Computed values

| Formula | Case | Functional | Remark | Result |
|---|---|---|---|---|
| decomposition of chemisorbed or physisorbed AlFI<sub>2</sub> to surface-bound AlFI and I on Al/Co-terminated CoAl(110) | - | r2SCAN+rVV10//rev-vdW-DF2 | this method puts whole depositions too far uphill; an adsorbate has partly split; a bond is so stretched that an adsorbate may be little more than its pieces; the slab's lower magnetic state isn't used | reaction energy at infinite separation of the adsorbed species -0.51 eV |
| bare tungsten(110) | reaction MoOF4 → MoF4* + O* at a full inhibitor layer of acetic acid (bound by AcOH → C2H3O2* + ½ H2; 7.4 per nm²), lateral cell area: 1.48 nm² | optB88-vdW//r2SCAN+rVV10 | not checked against measurements; the inhibitors move aside, over an unknown barrier | reaction energy to the adsorbed products, relative to the separated reactants -0.80 eV |